DFT results

RPBE on r2SCAN geometries gives scandium on an osmium site at an I2-type (0001) stacking fault in Os (P63/mmc) (remark: not checked against measurements) an E_seg at the site nearest the fault plane, negative for binding of -0.673 eV.